Computed values

At the MACE-MPA-0 (machine-learned potential) level, Cu_Ti^0 (next to 5 Al, 7 Cu and 4 Ti) in orthorhombic TiCuAl [Amm2] (36 atoms per supercell, pure elements as reference) shows a defect formation energy of 0.77 eV. At the vdW-DF3-opt2 level, trigonal Nb3WSi2C6 [P3m1] shows an average DOS within approximately ±0.4 eV of the Fermi level of 0.454 states/eV per atom. According to r²SCAN, O_i^0 in tetragonal TaAu2Cu [P4/mmm] (32 atoms/cell) has a largest displacement of a host atom of 0.540 Å. According to PBEsol, the trigonal ordered Sr0.5Ca0.5CuP(11-20) surface [P-3m1] (d_slab = 4.0 Å) has an E_vac − E_CBM of 2.65 eV. According to PET-OMAD-S (machine-learned potential), TiCuAl2 [R-3m] has a G_VRH of 46.93 GPa, a VRH Young's modulus of 122.2 GPa, a C11 of 142.4 GPa, a C12 of 83.89 GPa, a C13 of 62.69 GPa and a C33 of 228.9 GPa. At the HSE12 level, the rhombohedral TaMo6(11-20) surface [R-3] (d_slab = 17.6 Å) shows an average DOS within approximately ±0.2 eV of the Fermi level of 0.447 states/eV per atom. At the PET-MAD-S 1.6 (machine-learned potential) level, orthorhombic ordered Mo1.5W1.5Al4 [Amm2] (remark: doubtful: the cell and its end members may not have kept one structure) shows a W3Al4–Mo3Al4 mixing energy (I4/mmm endmembers as reference) of 0.072 meV/atom. According to MS2, hexagonal Ta3V3SiGe2 [P-62m] (remark: doubtful: it includes the strain energy of another functional's geometry) has a TaVGe–TaVSi mixing energy (P-62m endmembers as reference) of -13.37 meV/atom. According to PBEsol, Si_Fe in L10 NiFe (1/16 substitution) has an average DOS within approximately ±0.4 eV of the Fermi level of 0.798 states/eV per atom, a spin polarisation in the vicinity of the Fermi level of -27.64 %, a net spin magnetic moment per cell of 47.2 Bohr magnetons and a maximum local spin moment of 2.579 Bohr magnetons. According to r2SCAN+D3(BJ)-ATM, Si_Ga in hexagonal YCu3Ga2 [P63/mmc] (1/12 substitution) has an average DOS within approximately ±0.4 eV of the Fermi level of 0.388 states/eV per atom. At the rVV10 level, a two-dimensional (2D) nanosheet of monoclinic TeSe2 [C2] (number of layers: 3) shows a calculated smallest valence-to-conduction band gap at the same k-point of 1.014 eV. At the PET-MAD-S 1.6 (machine-learned potential) level, the orthorhombic SrMgGe3(1 1 0) surface [Cmcm] (d_slab = 8.5 Å) shows a surface formation energy of 0.78 J/m^2. At the r²SCAN level, the tetragonal TiNbSb(1 0 0) surface [I4mm] (d_slab = 8.8 Å) shows an average DOS within approximately ±0.2 eV of the Fermi level of 0.844 states/eV per atom. At the HSEsol+SOC level, trigonal Hg3S2Se [P3m1] shows a calculated bandgap energy of 0.23 eV. At the HISS level, Sn5Ge2Si5 [P3m1] shows an average DOS within approximately ±0.4 eV of the Fermi level of 0.023 states/eV per atom. According to r²SCAN, the hexagonal HfRh3Ge2(10-10) surface [P63/mmc] (d_slab = 3.7 Å) has a nearest-neighbor distance averaged over all atoms of 2.490 Å, a film thickness t from the outermost nuclear positions of 2.341 Å and a minimum atomic pair distance r_min of 2.400 Å. At the r²SCAN level, the monoclinic Zn2WO4(0 0 1) surface [C2/c] (d_slab = 10.8 Å) (remark: doubtful: the cells may differ in a second way, such as a distortion that only some of them made, so their differences needn't come from the stated change) shows a surface formation energy of 0.91 J/m^2. At the rev-vdW-DF2 level, Pt4Au [I4/m] (remark: doubtful: it includes the strain energy of another functional's geometry) shows a formation enthalpy of 0.05 eV per atom. At the N12 level, the orthorhombic LiFeN(1 0 0) surface [Pmn21] (d_slab = 5.7 Å) shows a net magnetization of 0.29 μ_B/atom. According to PBEsol, monoclinic Si8Ge3C3Sn2 [Pm] has a calculated bandgap energy of 0.00 eV. According to HSE06, tetragonal Tl2MnSnTe4 [I-42m] (remark: not the ground state) has a calculated maximum gap around the Fermi energy of 0.979 eV, a calculated occupied-unoccupied gap of 0.979 eV and a maximum local spin moment of 4.650 Bohr magnetons. According to BEEF-vdW, Pt_Ca^0 in hexagonal CaPt4Al6 [P-6m2] (66 atoms/cell) has an average DOS within approximately ±0.4 eV of the Fermi level of 0.383 states/eV per atom. At the HSE06 level, hexagonal Nb2RuAl3 [P63/mmc] shows an average DOS within approximately ±0.4 eV of the Fermi level of 0.507 states/eV per atom. According to r2SCAN0, monoclinic SnSeO5 [C2/c] has a calculated bandgap energy of 4.75 eV.